Calculated properties

At the r2SCAN level, Nd₃FeGaSe₇ (P6₃, No. 173) shows a theoretical density of 6.15 g/cc and an energy relative to competing phases of 4 meV/atom. At the r2SCAN level, Mn₆AlGe (P4/mmm, No. 123) shows a theoretical density of 6.39 g/cc, an energy relative to competing phases of 4 meV/atom, a cohesive energy per atom of 3.52 eV atom⁻¹ and a Fermi-level density of states of 0.49 per eV per atom. According to r2SCAN, ZrTi2S (P42/n) has a theoretical density of 5.54 g/cc, an energy relative to competing phases of 98 meV/atom, a cohesive energy per atom of 5.38 eV atom⁻¹ and a Fermi-level density of states of 0.68 per eV per atom. According to r2SCAN, Hf2NbTl (Cmcm) has a theoretical density of 13.05 g/cc, an energy relative to competing phases of 41 meV/atom, a cohesive energy per atom of 5.32 eV atom⁻¹ and a Fermi-level density of states of 0.88 per eV per atom. According to r2SCAN+rVV10, Cu2MgSiTeSe3 (Cm) has a theoretical density of 4.91 g/cc, an energy relative to competing phases of 56 meV/atom and a cohesive energy per atom of 3.72 eV atom⁻¹. According to r2SCAN, inverse perovskite Ca₃PbO has a theoretical density of 5.04 g/cc, an energy relative to competing phases of -47 meV/atom and a cohesive energy per atom of 4.15 eV atom⁻¹. According to r2SCAN+rVV10, CuInGeTe₄ (I4̄, No. 82) has a theoretical density of 5.75 g/cc, an energy relative to competing phases of 18 meV/atom and a cohesive energy per atom of 3.17 eV atom⁻¹. At the r2SCAN level, Co₇Ir (Fm3̄m, No. 225) shows a theoretical density of 10.91 g/cc, an energy relative to competing phases of 12 meV/atom, a cohesive energy per atom of 5.01 eV atom⁻¹ and a Fermi-level density of states of 0.68 per eV per atom.